Simulation summary

HSE predicts that an O vacancy with added 2 H near the interface of Si4O5N2 on Si(001) (4.7 Å into the amorphous Si4O5N2 from interface 1) (remark: one site in one model; the passivant doesn't stay bonded at the defect; the defect moves or rebonds away from this site; its rebonding leaves an atom further out short of a bond; this method missed its lab check) has a Fermi-contact term A_iso for Si-29, atom of highest spin density, q = +3 of -1081.7 MHz.
HSE gives a Si monovacancy in the vicinity of the Si0.75Ge0.25(001)/SiO2 interface with Si0.75Ge0.25 biaxially strained to the Si lattice parameter (Si0.75Ge0.25 side of interface 1, d = 3.5 Å, NN = 1 Ge + 3 Si) (remark: one site in one model; a metastable level; the defect moves or rebonds away from this site; a nearby site is lower; a lower state of another sort isn't counted; this method missed its lab check) a trap energy ET − EV for the +2/+1 transition, with respect to the Si0.75Ge0.25 valence band of 0.00 eV, a thermodynamic transition level (+2/+1), energy below the conduction band edge of Si0.75Ge0.25 of 0.92 eV, a (+2/+1) charge transition level above the a-SiO2 VBM of 3.73 eV and an Ec − E(+2/+1), amorphous SiO2 of 3.74 eV.